We ran HSE06+D3(BJ) on ordered Zr0.25Ti0.75Te2 (space group R-3m) (remark: doubtful) and found that its DOS within ~0.4 eV of EF is 0.241 states/eV per atom.